AlGaCo2(102) (space group P4/mmm) was studied in DFT-r2SCAN, where its surface energy equals 2.00 J m-2. Within r2SCAN+rVV10, the (110) surface of NaCaP (space group F-43m) is found to have a surface energy of 0.76 J m-2. Within DFT-r2SCAN, the (411) surface of K3SbS4 (space group I-43m) (remark: may be polar) is found to have a surface energy of 0.41 J m-2. Within r2SCAN+rVV10, Al11O15N(1-10) (space group P1) (remark: may be polar) is found to have a surface energy of 1.82 J m-2. Within DFT-r2SCAN, Pt4Mg2Si3(150) (space group Cmce) is found to have a surface energy of 1.26 J m-2. Within DFT-r2SCAN, Sn2Zn2AsP3(20-1) (space group C2) (remark: may be polar) is found to have a surface energy of 0.94 J m-2. Al8Fe4Tb(101) (space group I4/mmm) was studied in DFT-r2SCAN, where its surface energy equals 1.85 J m-2. Within r2SCAN+rVV10, Cd2HgMgS4(102) (space group I-42m) is found to have a surface energy of 0.57 J m-2. The (201) surface of Cu6Ga5 (space group Cm) was studied in DFT-r2SCAN (remark: perhaps lowered by a distortion), where its surface energy equals 0.84 J m-2. Within DFT-r2SCAN, the (221) surface of FeCo3 (space group Pm-3m) is found to have a surface energy of 2.67 J m-2. TlGeS2(001) (space group Pnma) was studied in r2SCAN+rVV10, where its surface energy equals 0.20 J m-2. Within DFT-r2SCAN, the (01-12) surface of corundum-type Ti2O3 (space group R-3c) is found to have a surface energy of 1.26 J m-2. Within DFT-r2SCAN, PtFe8(105) (space group I4/mmm) is found to have a surface energy of 2.34 J m-2. Within DFT-r2SCAN, In4GeS4(110) (space group Pa-3) is found to have a surface energy of 0.66 J m-2. In12AuLa4(111) (space group Im-3m) was studied in DFT-r2SCAN, where its surface energy equals 0.78 J m-2. The (10-14) surface of CaTaN2 (space group R-3m) was studied in DFT-r2SCAN, where its surface energy equals 0.98 J m-2. Ga5MnV(110) (space group Cmmm) was studied in DFT-r2SCAN, where its surface energy equals 1.12 J m-2. Mn3NiY4O12(11-2) (space group P-1) was studied in DFT-r2SCAN, where its surface energy equals 1.31 J m-2. Ga2AgTe3I(100) (space group P1) was studied in DFT-r2SCAN (remark: may be polar), where its surface energy equals 0.28 J m-2. TlNi6Pr12(411) (space group Im-3) (no spin) was studied in DFT-r2SCAN, where its surface energy equals 1.03 J m-2. The (111) surface of Fe2AlB2 (space group Cmmm) was studied in DFT-r2SCAN, where its surface energy equals 2.32 J m-2. β-NaFeO2-type magnesium silicon nitride(120) was studied in r2SCAN+rVV10, where its surface energy equals 2.49 J m-2. AlFe3Na4O8(10-1) (space group P1) was studied in DFT-r2SCAN (remark: may be polar), where its surface energy equals 1.19 J m-2. Within DFT-r2SCAN, alpha-strontium metasilicate(11-1) is found to have a surface energy of 0.84 J m-2.